DFT results

Compound & Case & Method & Remark & Quadrupole coupling C_Q of ¹⁷O [MHz] & Field-gradient asymmetry η \\
\hline
a-InGaZnO$_4$ (cooling rate 3 K/ps) & O atom (of a hydroxyl; neighbours Zn at 2.13 Å (which has 5 O), In at 2.21 Å (5 O), In at 2.49 Å (6 O); H at 0.970 Å; 0.97 Å from the defect) at interstitial H (charge +1; as a hydroxyl; nearest metals Zn at 2.4 Å, Zn at 2.5 Å, In at 2.6 Å, In at 2.8 Å and Ga at 3.3 Å) & r2SCAN & such values missed their lab check; a learned potential made the glass & -5.82 & 0.21 \\